Computed values

rutile MoO2, ε_biax = -1.5% in the (110) plane by DFT-HSE06 => calculated Eg 0.00 eV